Within transition-state theory on r2SCAN+rVV10, tetrakis(ethylmethylamido)hafnium adsorbed on a full inhibitor layer of trimethoxy(propyl)silane (bound by Si(nPr)(OMe)3 → SiC5H13O2* + CH2O* + ½ H2; 2.0 per nm²) on clean (110) surface of tungsten (simulation cell cross-section 1.48 nm²) (remark: not checked against measurements; with estimated vibrations) is found to have a Arrhenius activation energy of molecular desorption (250 °C) of 0.88 eV, a log10 of the prefactor of molecular desorption in s⁻¹ (250 °C) of 20.4, a log10 of the rate constant of molecular desorption in s⁻¹ (150 °C) of 9.9 and a log10 of the rate constant of molecular desorption in s⁻¹ (250 °C) of 11.9. The reaction Ru(tmm)(CO)3 → Ru(tmm)(CO)2* + CO* (Ru(tmm)(CO)3 = tricarbonyl(trimethylenemethane)ruthenium) at a full inhibitor layer of trichloro(propyl)silane (bound by Si(nPr)Cl3 → SiC3H7Cl2* + Cl*; 2.0 per nm²), less one molecule per cell, on bare Cu(111) (1.48 nm² cell) was studied in r2SCAN+rVV10 (remark: not checked against measurements; a higher saddle may lie on the way; the inhibitors move aside, over an unknown barrier), where its transition-state energy (relative to the separated reactants) equals -0.80 eV, its activation barrier (from the adsorbed state) equals 0.42 eV and its shift of the transition-state energy by the inhibitor (inhibited less uninhibited surface, each at its best site) equals -0.04 eV. the gas-phase reaction HfEt4 + H2S → HfEt3(SH) + C2H6 was studied in CCSD(T)//PBE0-D3(BJ) (remark: not checked against measurements; the barrier from the reactants' complex may be much higher), where its activation enthalpy at 298 K (one step, from separated reactants) equals 7.4 kJ/mol. Within HSE06 on r2SCAN geometries, an O atom (bonded to 2 In and 2 Ga; 2.85 Å from the defect) at an O vacancy (charge +2; the missing O was bonded to 2 In and 1 Ga; nearest metals In at 2.2 Å, In at 2.4 Å, Ga at 2.8 Å, Ga at 3.1 Å and Ga at 3.4 Å) in amorphous ternary oxide containing indium and gallium in a mole ratio of 1 to 1 (remark: such values missed their lab check; a learned potential made the glass; includes a lasting rearrangement of the glass) is found to have a quadrupole coupling C_Q of ¹⁷O of 3.85 MHz. Within TASK, a Si dangling bond back-bonded to three O atoms near the interface of SiO2 on Si0.5Ge0.5(001) strained to Si (distance from interface 2 into the amorphous SiO2: 3.2 Å) (remark: one site in one model; shallow levels aren't counted) is found to have a stable charge across the gap of Si0.5Ge0.5 of 0.00 e. Within G0W0 from r2SCAN + r2SCAN relaxation energies, W_{Al} in alpha-AlF3 (remark: spin-orbit coupling matters here, and is left out; less sure for a partly filled d or f shell; an unsure finite-size correction; the carriers may be the host's own; a charge may not be stable; the host's gap may be too narrow; not converged with the cell's size; not checked against measurements) is found to have a transition level above valence band (+3/+2) of 3.05 eV. Within CCSD(T)//ωB97X-D3(BJ), the gas-phase dissociation ZrEtCl3 → ZrEtCl2 + Cl (remark: not checked against measurements) is found to have a bond dissociation energy at 0 K of 5.10 eV. Within DFT (PBEsol), pseudomorphic Fe on Co(0001) (remark: the same calculation in r2SCAN+rVV10 missed its lab check on wetting; a layer relaxed to another structure in this method) is found to have an energy per atom to add monolayer 1 from the unstrained bulk metal (negative if it wets) of 0.21 eV, an energy per atom to add monolayer 2 from the unstrained bulk metal of 0.15 eV, a change in surface energy from the first monolayer, against the bulk metal of 0.65 J/m², a binding energy per atom of the first monolayer against free atoms (positive if bound) of 5.45 eV and an energy per atom to bury the first monolayer under the substrate's top layer of -0.03 eV. An Er dopant on an In site in zinc-blende InP (neutral, 1e20 defects/cm³) was studied in PBEsol (partly with r2SCAN force constants) + T-matrix and Boltzmann transport (remark: the same calculation in r2SCAN missed its lab check), where its mean phonon-defect scattering rate from the force-constant change alone (0.5 THz) equals 0.14 ns⁻¹, its mean phonon-defect scattering rate from the force-constant change alone (1 THz) equals 4.1 ns⁻¹, its mean phonon-defect scattering rate from the force-constant change alone (1.5 THz) equals 52 ns⁻¹, its mean phonon-defect scattering rate from the force-constant change alone (2 THz) equals 33 ns⁻¹ and its mean phonon-defect scattering rate from the force-constant change alone (3 THz) equals 1.2 ns⁻¹. the reaction MoCp(CO)2(NO)* → Mo(cyclo[CCHCHCHCH])(CO)2(NO)* + H* on Mo(110) precovered with 11.4 H per nm² (cell cross-section 1.75 nm^2) was studied in r2SCAN+rVV10//rev-vdW-DF2 (remark: the same calculation in rev-vdW-DF2 missed its lab check on clean surfaces' barriers; the barrier may be too high, as the path starts above the reactants' lowest state), where its energy of the transition state relative to the gas-phase reactant equals -3.99 eV and its energy of the transition state less that on the clean surface, both relative to the gas equals 0.72 eV. Within r2SCAN+rVV10, a free-standing (100) film of 6 cation layers cut from β (C2/m) Ga2O3 (indexed on a 12.2 × 3.0 × 5.8 Å cell, 2×1 cell, with 2 H2O taken up on each face per 35 Å² cell) (remark: not checked against measurements; sensitive to the arrangement of H; the k-mesh can miss a band edge) is found to have an electron affinity (from the bulk band edge, face with the higher vacuum level) of 3.48 eV and an electron affinity (from the bulk band edge, face with the lower vacuum level) of 3.08 eV. Within HSE06 on r2SCAN geometries, an O atom (bonded to 1 Ga and 2 Zn; 2.89 Å from the defect) at interstitial H (charge -1; as a hydroxyl; nearest metals Zn at 2.3 Å, Ga at 2.5 Å, Zn at 2.6 Å, In at 2.8 Å and Zn at 2.9 Å) in amorphous indium gallium zinc oxide with an atomic ratio of In:Ga:Zn = 4:2:3 (remark: such values missed their lab check; a learned potential made the glass; it may ionize in a larger cell; metals trap two of the electrons, and in HSE06 such forms are almost never as stable as charge +1; includes a lasting rearrangement of the glass; the sign means little, as η is near 1) is found to have a quadrupole coupling C_Q of ¹⁷O of 4.53 MHz. Within DFT (PBEsol), the band of the P-H stretch of PH2 bonded to Si (2 modes per cell) at the reacting site after the step PH3(g) → PH2* + H* (at the two atoms of one dimer (bare Si and bare Si)) on bare silicon (001) surface with a 2×1 reconstruction (supercell cross-section 2.4 nm²) (remark: not checked against measurements; the product may have lower forms) is found to have an infrared intensity (per cell, field normal to the surface) of 2.2 km/mol. Within r2SCAN+rVV10, an SnS-type monolayer of SnSe (at -2% strain along the zigzag axis with the other axis held, in a form with the polar displacement turned along the zigzag axis, on the polar form's lattice) (remark: not checked against measurements) is found to have an energy relative to the polar form of 72.17 meV per 4-atom cell. An O atom (bonded to 2 In, 1 Ga and 1 Zn; 3.26 Å from the defect) at an O vacancy holding one H (charge +1; as H on metal; the missing O was bonded to 3 In and 1 Ga; nearest metals In at 1.9 Å, In at 2.1 Å, Ga at 2.4 Å, In at 2.4 Å and Ga at 3.3 Å) in amorphous InGaZnO4 was studied in r2SCAN meta-GGA (remark: such values missed their lab check; a learned potential made the glass; includes a lasting rearrangement of the glass), where its quadrupole coupling C_Q of ¹⁷O equals 1.54 MHz and its field-gradient asymmetry η equals 0.75. Within DFT (PBEsol), wurtzite GaN alloyed with Y at 33.3% of the cation sites ((0001) film, -1% epitaxial strain, one Ga32Y16N48 SQS supercell) (remark: not checked against measurements) is found to have a longitudinal sound speed along c at open circuit of 6.41 km/s. In the lab, Ir (fcc, Fm-3m) shows a work function of 5.3 eV (polycrystal). Within r2SCAN+rVV10 on rescaled PBEsol geometries, the (553) surface of Ir [Fm-3m] (unreconstructed, vicinal to (111)) (remark: not checked against measurements) is found to have a work function of 5.32 eV. Mg in place of one Ta atom 2.2 Å below the Ta(110) surface was studied in rev-vdW-DF2 (remark: this method missed its lab check on pure metals; run without spin, though it may be magnetic), where its substitution energy (Mg taken from solid Mg, Ta returned to solid Ta) equals 1.33 eV and its segregation energy (from the like site 4.6 Å deep, negative if this site is favored) equals 0.26 eV. A Si atom (bonded to 3 O at 1.66 to 1.72 Å and 1 Mo at 2.63 Å; 2.3 Å into the amorphous SiO2 from the electrode's outer plane) in a stack of Mo(110)/a-SiO2/Mo(110) (+1.8 O/nm²) was studied in r2SCAN ΔSCF (remark: atoms' shifts narrowly missed their lab check; one small model of the interface; the stack has a lower, rebuilt form; the oxide's binding energies are probably too high), where its core-level Si 2p binding energy (from the Fermi level, calibrated to one measured line) equals 102.03 eV. An O atom (neighbours Ga at 1.86 Å (which has 3 O), Zn at 1.95 Å (4 O), Zn at 1.99 Å (4 O), Zn at 2.20 Å (5 O); 2.77 Å from the defect) at an O vacancy (charge +1; the missing O was bonded to 1 Ga and 2 Zn; nearest metals Ga at 1.6 Å, Zn at 1.7 Å, Zn at 2.6 Å, Ga at 3.0 Å and Zn at 3.7 Å) in amorphous In-Ga-Zn oxide (In:Ga:Zn = 1:3:6) was studied in HSE06 on r2SCAN geometries (remark: not checked against measurements; a learned potential made the glass; this form is never the stable one in HSE06), where its isotropic ¹⁷O hyperfine coupling equals -33.4 MHz, its principal ¹⁷O hyperfine value (smallest in size) equals -20.1 MHz, its principal ¹⁷O hyperfine value (middle in size) equals -20.4 MHz and its principal ¹⁷O hyperfine value (largest in size) equals -59.8 MHz. F_{O}-Si_{Hf} in HfZrO4 (hafnium zirconium oxide) [Pc] (polar orthorhombic polymorph, (001) planes occupied alternately by hafnium and zirconium, defect of net charge +1 at the oxygen position 2.04 to 2.13 Å from 2 Hf and 2.17 Å from 1 Zr) was studied in r2SCAN meta-GGA (remark: such values missed their lab check), where its initial-state O 1s binding-energy shift from the perfect crystal (one atom 1.6 Å from the defect's centre) equals 0.79 eV, its initial-state O 1s binding-energy shift from the perfect crystal (one atom 1.8 Å from the defect's centre) equals 0.95 eV, its initial-state O 1s binding-energy shift from the perfect crystal (one atom 2.5 Å from the defect's centre) equals 0.91 eV, its initial-state O 1s binding-energy shift from the perfect crystal (one atom 2.6 Å from the defect's centre, the lower in value of 2 sorts there) equals -0.51 eV, its initial-state O 1s binding-energy shift from the perfect crystal (one atom 2.6 Å from the defect's centre, the higher in value of 2 sorts there) equals -0.36 eV and its initial-state O 1s binding-energy shift from the perfect crystal (one atom 3.0 Å from the defect's centre, the lower in value of 2 sorts there) equals -0.39 eV. An O atom (bonded to 4 In at 2.06 to 2.28 Å) in amorphous In2O3 (defect-free, quenched sample 4) was studied in HSE06 on r2SCAN geometries (remark: such values missed their lab check; a learned potential made the glass), where its quadrupole coupling C_Q of ¹⁷O equals -2.69 MHz. The (101) surface of WSi2 [I4/mmm] (outer planes as cut: Si/Si/W/Si at depths of 0.0/1.0/2.0/3.0 Å, axes: 3.2 × 3.2 × 7.9 Å) was studied in optB88-vdW//rev-vdW-DF2 (remark: not checked against measurements), where its surface energy (at mid-range chemical potentials) equals 2.52 J/m2. the solution-phase equilibrium C3H2O4²⁻ + [Mg(H2O)6]²⁺ ⇌ [Mg(C3H2O4)(H2O)4]⁰ + 2 H2O (solvent: water) (ligand, in any protonation state: malonate) was studied in LC-ωPBE-D3(BJ)/SMD//B3LYP-D4 with no outer waters (remark: the same calculation in ωB97M-V/SMD missed its lab check; the method's mean absolute error on like measurements is 8.8 log units), where its log10 of the binding constant at 25 °C equals 11.8.